DFT results

Ru(acac)2 adsorbed on Si-precovered Ru(0001) (15.7 Si/nm²), 1.59 nm² cell, acac: acetylacetonate by rev-vdW-DF2 (remark: this method missed its lab check on clean surfaces; the search may have missed a lower arrangement of the layer; it binds differently on the clean surface) => change in adsorption energy from the clean surface (positive if weaker) -0.03 eV
restructured amorphous InGaZnO4 surface bearing OH groups following uptake of 1.7 HCl per nm², 1.16 nm² surface cell by r2SCAN+rVV10 (remark: a rebuilt layer, which a real surface needn't reach; one patch of a glass that a learned potential made) => mean Bader charge before the modification (surface O bonded to 1 H of the added atoms) -1.25 e, mean Bader charge after the modification (surface O bonded to 1 H of the added atoms) -1.25 e, mean length of the intact back bonds to Ga, Zn before the modification (surface O bonded to 1 H of the added atoms) 1.846 Å, mean length of the intact back bonds to Ga, Zn after the modification (surface O bonded to 1 H of the added atoms) 1.997 Å
alpha-quartz SiO2 (P3221), fluorine–tin complex (F_O–Sn_Si), charge 0, spin 1/2, about C1 symmetry, nucleus: Sn with 3 O at 1.93 to 1.97 Å, part of the defect and with the most spin by PBEsol on HSE06 geometries (remark: the isotropic part lacks core polarization) => isotropic ¹¹⁹Sn hyperfine coupling a -14653 MHz, axial ¹¹⁹Sn hyperfine coupling b (A∥ = a + 2b) -252 MHz
single Ag adatom on a pseudomorphic Ag bilayer on the W(110) surface by r2SCAN+rVV10 (remark: probably depends on the cell's size; the added element's arrangement is assumed) => distance to the nearest Ag atom (at the easiest hop's saddle) 2.66 Å, height above the clean surface's outermost atom (at the easiest hop's saddle) 2.17 Å, Bader charge (at the easiest hop's saddle) -0.01 e, magnitude of its Hirshfeld spin moment (at the easiest hop's saddle) 0.00 μB
gas-phase reaction Si(CH3)3(NHSi(CH3)3) + cyclo[OSiH2OSiH2] → Si(CH3)3(NHSiH2OSiH2OSi(CH3)3), second reactant: a molecular model of a siloxane ring of two Si; surface modeled: silica by ωB97M-V//ωB97X-D3(BJ) (remark: not checked against measurements) => reaction enthalpy at 298 K -160.7 kJ/mol, Gibbs energy of reaction at 100 °C and 1 bar -101.9 kJ/mol, Gibbs energy of reaction at 200 °C and 1 bar -84.5 kJ/mol, Gibbs energy of reaction at 300 °C and 1 bar -67.0 kJ/mol, Gibbs energy of reaction at 400 °C and 1 bar -49.4 kJ/mol
AlClF_ad → AlCl_ad + F_ad on Al-terminated γ-TiAl (110) by optB88-vdW//rev-vdW-DF2 (remark: the same calculation in rev-vdW-DF2 missed its lab check) => activation barrier from the adsorbed reactant 0.57 eV
an O vacancy holding one H in amorphous In-Ga-Zn oxide (In:Ga:Zn = 3:1:1), mean over sites, Fermi level at the conduction band minimum, against ½O2 and ½H2 by HISS (remark: a learned potential made the glass; not checked against measurements; some of its traps are shallow in r2SCAN, and may ionise in a larger cell) => formation energy (charge -1) 4.77 eV
OH⁻ attack on a MoO2(OH)-OMoO2OH cluster representing MoO3 with Mo–O bond rupture in aqueous medium, 3 additional explicit water molecules, 1 M etchant, hydrolysis by PBE0-D3(BJ)/SMD//B3LYP-D4 (remark: this method missed its lab check; the change with temperature is unreliable; the metal has fewer neighbors than in many solids, so may react far more easily than its film; the metal may hold too few waters; ωB97M-V's barriers on metals are below measured ones; forms with a further bridge, which can be much lower, were left out) => log10 of the Eyring rate per bond in s⁻¹ (80 °C, 1 mol/L of etchant) 7.7